First-principles data

Sc₃Al₂N₅ (C2/m, no. 12), neutral Al-on-Sc antisite (AlSc) (site 1 of 2), 30-atom supercell, referenced to the pure elements
functional: MACE-MPA-0+D3(BJ) (machine-learned potential)
defect formation energy: 1.57 eV

ZnFe₁₅ (Pm3̄m, no. 221)
functional: SCAN
DOS near EF (about ±0.4 eV): 0.788 states/eV per atom
spin polarisation near the Fermi level: -53.42 %
maximum spin magnetic moment on a single atom: 2.678 μB

HfVO4 (Pmn21), Bi substituting for V, 1 in 4
functional: GGA-PBE
net spin magnetization integrated over the cell: 2 μB
maximum spin magnetic moment on a single atom: 0.727 μB

θ-tantalum mononitride(112̄0) slab (P6̄m2, no. 187), d_slab = 8.9 Å
functional: GGA-PBE
electron work function: 4.45 eV
expt.: TaN (phase not stated): work function 4.3 eV (film, approximate, gate metal)

Co₃NiSi₈ (Pmmm, no. 47), Ge-for-Si substitution (GeSi) (next to 4 Co), 1 out of 16
functional: DFT-LDA
DOS near EF (about ±0.4 eV): 0.282 states/eV per atom

half-Heusler ScPdSb, neutral Sc vacancy (VSc), 24-atom supercell, referenced to the pure elements
functional: LAK
remark: doubtful: it includes the strain energy of another functional's geometry
defect formation energy: 3.09 eV

Ru2Pt (Immm), (001) surface, 4.1 Å film
functional: GGA-PBE
DOS near EF (about ±0.2 eV): 1.769 states/eV per atom

Ta2NbC3 (C2/m), (100) surface, 20.0 Å film
functional: GGA-PBE
DOS near EF (about ±0.2 eV): 0.278 states/eV per atom

pyrite palladium diselenide, neutral Pd vacancy (VPd), 24-atom supercell
functional: DFT-LDA
DOS near EF (about ±0.4 eV): 0.548 states/eV per atom

ZrTiS₂Se₂ (P3m1, no. 156), Br-for-S substitution (BrS) (next to 3 Ti), 1 out of 8
functional: r2SCAN+D3(BJ)
calculated largest spacing between adjacent energy levels near the Fermi level: 0.302 eV
calculated energy gap between occupied and unoccupied states: 0.000 eV

W₂Mo₂GeSi₇ (Pm, no. 6), neutral Si vacancy (VSi) (site 1 of 7), 24-atom supercell, referenced to the pure elements
functional: PET-OMAD-S (machine-learned potential)
defect formation energy: 2.12 eV

Ta2AsP (Imm2), (010) surface, 6.8 Å film
functional: GGA-PBEsol
DOS near EF (about ±0.2 eV): 0.539 states/eV per atom

WMo (Pmm2, no. 25), Zr-for-W substitution (ZrW) (site 3 of 4), 1 out of 16
functional: GGA-PBEsol
ΔE_sub: -0.24 eV

HfZrSi2O8 (I-4m2), neutral Si vacancy (site 1 of 2), 36-atom cell
functional: GGA-PBE
mean outward relaxation of the nearest neighbours around the defect: 0.073 Å
greatest distance moved by any host atom: 0.106 Å

Sn₂GeSi₃N₈ (Pm, no. 6), neutral Ge-on-Sn antisite (GeSn) (site 1 of 2), 28-atom supercell, referenced to the pure elements
functional: GGA-PBEsol
defect formation energy: -1.44 eV

platinum ditelluride (C2/m, no. 12)
functional: PBE+D3(BJ)
a: 7.015 Å
lattice constant b: 4.051 Å
unit-cell parameter c: 5.090 Å
ρ: 10.34 g cm⁻³
average nearest-neighbour interatomic distance: 2.705 Å
mean nearest-neighbour (NN) distance of platinum for a coordination number of 6: 2.705 Å
expt.: PtTe2 (moncheite, P-3m1): density 10.16 g/cm³